DFT results

When interstitial Zr in monoclinic ZrO2 [P21/c] (charge +3, spin 1/2, about C1 symmetry, nucleus: Zr with 7 O at 2.03 to 2.38 Å and 1 Zr at 2.57 Å, part of the defect and with the most spin) is calculated with DD-PBE0 on HSE06 geometries (remark: not checked against measurements), the quadrupole interaction constant eQV_zz/h for zirconium-91 is -71.9 MHz.
When a complex of an O self-interstitial and an O self-interstitial (Oᵢ–Oᵢ) in ordered Hf₀.₅Zr₀.₅O₂ [Pc, monoclinic] (polar orthorhombic phase, Hf and Zr in alternate (001) planes, charge -1, spin 1/2, about C1 symmetry, nucleus: Zr with 9 O at 2.04 to 2.82 Å, 2.1 Å from the atom with the most spin) is calculated with DD-PBE0 on HSE06 geometries (remark: this charge is never the stable one), the quadrupole interaction constant eQV_zz/h for zirconium-91 is 30.0 MHz and the site spin magnetisation (Voronoi-cell integration) is -0.014 electrons.